Calculated properties

compound, system, theory, remark, result
a free-standing (001) film of 6 cation layers cut from tetragonal (P42/nmc) HfO2, "indexed on a 3.6 × 3.6 × 5.2 Å cell, with 2 HCl taken up on each face per 25 Å² cell", r²SCAN+rVV10, not checked against measurements, "surface energy per unit area (mean of both faces, relative to the crystal and free HCl at 0 K) -0.1 J/m²; energy above the monoclinic bulk (space group P21/c), with HCl referenced to the free molecule at 0 K 88.0 meV per cation; parent-crystal ΔE vs. bulk monoclinic (P21/c) 127.8 meV per cation; reaction energy per HCl taken up by the bare film (negative if exothermic) -1.527 eV"
a free-standing (111) film of 5 cation layers cut from monoclinic (P21/c) Hf0.5Zr0.5O2, "Hf and Zr in alternate planes, with 1 HCl taken up on each face per 49 Å² cell", r²SCAN on r²SCAN+rVV10 geometries, not checked against measurements, "surface energy per unit area (mean of both faces, relative to the crystal and free HCl at 0 K) 0.8 J/m²; energy above the monoclinic bulk (space group P21/c), with HCl referenced to the free molecule at 0 K 242.0 meV per cation; reaction energy per HCl taken up by the bare film (negative if exothermic) -1.892 eV"
Pca2_1 ZrO2 (001) slab in vacuum (2 cation layers), "c-axis polarization, per 27 Å² cell: 1 extra OH⁻ on the positive side, 1 extra H⁺ on the negative side", HSE06 on r²SCAN+rVV10 geometries, not checked against measurements; it may have no barrier to the lower form; only metastable, "surface energy per unit area (mean of both faces, relative to the crystal and free H2O at 0 K) 1.0 J/m²; energy above the monoclinic bulk (space group P21/c), with H2O referenced to the free molecule at 0 K 933.7 meV per cation"